crystal; symmetry; method; remark; excess enthalpy over a mechanical mixture of I422 In3GaTe4 and I422 Al3GaTe4 [meV atom⁻¹]
Al2InGaTe4; I222; PET-OMat-S (machine-learned potential); doubtful: the cell and its end members may not have kept one structure; 59.77